Calculated properties

Crystal, System, Theory, Remark, ⁷¹Ga quadrupole coupling C_Q (eQV_zz/h) [MHz]
amorphous InGaZnO4 (cooled at 270 K/ps), "Ga atom (bonded to 4 O; to 5 O without the defect; 2.23 Å from the defect) at an O vacancy holding two H (charge 0; as two H on metals; the missing O was bonded to 2 Ga and 1 Zn; nearest metals Zn at 1.8 Å, Ga at 2.0 Å, Ga at 2.2 Å, In at 3.6 Å and Zn at 3.7 Å)", LAK on r2SCAN geometries, such values missed their lab check; a learned potential made the glass; includes a lasting rearrangement of the glass, 29.3